LaLuAl2O6 [P4/mmm] by r2SCAN+rVV10 (remark: doubtful: it includes the strain energy of another functional's geometry) -> alloy formation enthalpy from the Pm-3m parent compounds LaAlO$_3$ and LuAlO$_3$ 7.737 meV per atom
LaLu3Al4O12 [Im-3m] by GGA-PBEsol (remark: doubtful: the cell and its end members may not have kept one structure) -> alloy formation enthalpy from the Pm-3m parent compounds LaAlO$_3$ and LuAlO$_3$ 3.582 meV per atom